Calculated properties

When CdS2Se2Zn3 in P3m1 is calculated with Stillinger-Weber (force field) (remark: without LO-TO splitting), the maximum zone-center phonon frequency (no LO-TO splitting) is 449 cm^-1.